Computed values

- Ba4O(O2)3 (space group #99), element: Cu: HSE06 mean binding energy of Cu in the voids 0.40 eV, swelling on filling with Cu 20.1 %, calculated band gap once filled with Cu 2.30 eV